First-principles data

BaLu2Se4 in Pnma was studied in r2SCAN+rVV10, where its shear modulus equals 34 GPa and its Young's modulus equals 86 GPa.
Within the study of a defect (r2SCAN, against HSE06's band edges), interstitial F in SnGe2O6 in C2/c is found to have a defect's formation energy in mid-gap, under the growth that favours it of 2.02 eV and an interstitial's formation energy in mid-gap, from its element of -0.40 eV.
Within r2SCAN+rVV10, Bi3AsTe3 in R3m is found to have a bulk modulus of 38 GPa.
Within r2SCAN, BYF (BaY2F8) in C2/m is found to have a density of 5.04 g/cm³, an energy above competing phases of -6 meV/atom and a cohesive energy of 6.01 eV/atom. Measurements on it find a density of 4.97 g/cm³ (monoclinic, single crystal).
GdK3Br6(100) in C2 was studied in r2SCAN+rVV10 (remark: perhaps lowered by a distortion), where its surface energy equals 0.25 J/m².
NiFe5 in Cmmm was studied in r2SCAN, where its largest atomic moment equals 3.03 μB, its magnetisation equals 2.45 T, its size of the spin polarisation at Fermi level equals 49 % and its lead of parallel spins over the best other order equals 147 meV per magnetic atom.
The (110) surface of TiNb4Mo3 in Im-3m (slab: large) was studied in r2SCAN, where its adsorption energy of F by r2SCAN equals -2.43 eV.
The Mg interstitial in AlGa3P4 in I-42m was studied in r2SCAN, against HSE06's band edges, where its defect's donor level, below the conduction-band bottom equals 0.10 eV and its defect's deepest level, from the nearer band edge equals 0.10 eV.
Within r2SCAN, the (114) surface of HfTa2B4 in Immm is found to have a work function of 3.85 eV.
Al2Ba5Si2 in Immm (non-spin-polarized) was studied in r2SCAN, where its formation energy equals -0.32 eV per atom.
Within HSE06, Mg2AlAsN4 in Pmn21 is found to have a formation energy of -0.77 eV per atom.
MnV2Si6 in C222 was studied in r2SCAN, where its bulk modulus equals 182 GPa.
Within HSE06, Mg2SeS in P-4m2 is found to have a calculated least direct gap of 3.81 eV, a calculated band gap with spin-orbit coupling of 3.70 eV, a density of 2.71 g/cm³ and an energy above competing phases of 22 meV/atom.
Hf4UC5 in R-3m was studied in r2SCAN, where its elongation of the equilibrium shape equals 1.01, its flatness of the equilibrium shape equals 1, its mean surface energy of the equilibrium shape equals 1.709 J/m², its formation energy of a 5 nm particle equals -0.704 eV per atom and its sphericity of the equilibrium shape equals 0.81.
Within r2SCAN, Al5Ni2Ho(001) in Immm (non-spin-polarized) is found to have a surface energy of 1.70 J/m².
Within G0W0 with spin-orbit coupling, AlZn2AgTe4 in I-42m is found to have a calculated band gap of 2.05 eV.